First-principles data

ScRuSb (R$\bar{3}$m) by r²SCAN → volume 20.6 Å³/atom
NaAg$_{2}$BiCl$_{6}$ (R$\bar{3}$) by r2SCAN+rVV10 → volume 25.6 Å³/atom
YSeS (P4/nmm) by vdW-DF3-opt2 → volume 21.0 Å³/atom
InSbTe3 (P21/m) by r2SCAN+rVV10 → volume 32.2 Å³/atom